Calculated properties

compound  case  theory  remark  result
GaEt3 adsorbed on bare α-quartz SiO2(0001), closed by siloxane bridges  coverage 0.70 × 10¹⁴ cm⁻², molecular state  RPBE-D3//r2SCAN+rVV10  not checked against measurements  adsorption energy (negative if bound) -0.64 eV
low-density a-InGaZnO4 (ρ = 5.24 g/cm³)  O atom (neighbours Ga at 1.89 Å (which has 4 O), In at 2.25 Å (5 O), In at 2.29 Å (5 O), In at 2.36 Å (5 O); 2.66 Å from the defect) at an O vacancy (charge +2; the missing O was bonded to 1 In, 1 Ga and 1 Zn; nearest metals In at 2.2 Å, Zn at 2.7 Å, Ga at 2.8 Å, Zn at 3.0 Å and Zn at 3.2 Å)  HSE06 ΔSCF on r2SCAN geometries  not checked against measurements; a learned potential made the glass; without the cell's charged background, about 0.2 eV higher per unit of positive charge  core-level O 1s binding-energy shift (relative to its element's mean in the defect-free film) 0.47 eV